PBEsol predicts that LaB2 (P6/mmm) has a DOS within ~0.2 eV of EF of 0.566 states/eV per atom and a Fermi-surface average of vF of 5.395 10⁵ m/s. LDA gives VAl (P-6m2, No. 187) (+1.5% biaxial strain parallel to (0001), zero out-of-plane strain) a DOS within ~0.2 eV of EF of 0.707 states/eV per atom, a strain-induced change in total energy of 7.387 meV per atom and an average in-plane stress (σxx + σyy)/2 (tensile > 0) of 5.433 GPa. LAK gives WNbTe4 (P-6m2, No. 187) (uniaxial strain ε = +3.6% along [1-100]) a DOS within ~0.2 eV of EF of 0.506 states/eV per atom. r2SCAN predicts that NiCoGeSi (P2_1/m, No. 11) (biaxially strained by +2% in the (010) plane) has a DOS within ~0.2 eV of EF of 0.347 states/eV per atom. PBE predicts that Zr6CN3 (R3, No. 146) (biaxially strained by -4.5% in the (0001) plane) has a DOS within ~0.2 eV of EF of 0.637 states/eV per atom, a strain-induced change in total energy of 77.15 meV per atom and an average in-plane stress (σxx + σyy)/2 (tensile > 0) of -19.12 GPa. LDA predicts that Cd3Y (Fm-3m, No. 225) (at 2 gigapascals) has a DOS within ~0.2 eV of EF of 0.302 states/eV per atom and a Fermi-surface average of vF of 8.646 10⁵ m/s. LAK gives Nb2Ti2ZrN5 (R3m, No. 160) (uniaxial strain ε = -1.2% along [0001]) (remark: doubtful: the k-mesh, or the interpolation on it, may be too coarse) a DOS within ~0.2 eV of EF of 0.431 states/eV per atom. PBEsol predicts that PbSiSb2 (P3m1) has a DOS within ~0.2 eV of EF of 0.240 states/eV per atom. vdW-DF-cx predicts that CoW6Mo (P-6m2, No. 187) has a DOS within ~0.2 eV of EF of 1.280 states/eV per atom, a spin polarization near the Fermi level of -9.04 % and a largest on-site spin moment of 0.331 μB. optB88-vdW gives MoTeSe (P3m1, No. 156) (remark: doubtful) a DOS within ~0.2 eV of EF of 0.390 states/eV per atom. PBEsol gives Sn2Cu3Ag3 (P-6m2, No. 187) (uniaxial ε_[1-100] = +2.4%, ε⊥ = 0) a DOS within ~0.2 eV of EF of 0.266 states/eV per atom, a strain-induced change in total energy of 3.854 meV per atom and a uniaxial stress (tension positive) of 3.168 GPa. r2SCAN predicts that BiSn (I-4m2, No. 119) (biaxially strained by +3.6% in the (100) plane) has a DOS within ~0.2 eV of EF of 0.516 states/eV per atom, a Fermi-surface average of vF of 11.79 10⁵ m/s and an average in-plane stress (σxx + σyy)/2 (tensile > 0) of 1.688 GPa. optB86b-vdW gives ordered ScGa0.5Al0.5 (Cmmm, No. 65) (+2.4% biaxial strain parallel to (100), zero out-of-plane strain) a DOS within ~0.2 eV of EF of 0.675 states/eV per atom and a Fermi-surface average of vF of 3.087 10⁵ m/s. PBEsol+D3(BJ) gives Zn2SrGe2 (I4/mmm, No. 139) a DOS within ~0.2 eV of EF of 0.234 states/eV per atom. PBEsol predicts that Ti5NiBSi2 (Amm2) has a DOS within ~0.2 eV of EF of 0.940 states/eV per atom. PBE predicts that ZnLiAl (P4mm) has a DOS within ~0.2 eV of EF of 0.364 states/eV per atom and a Fermi-surface average of vF of 9.100 10⁵ m/s.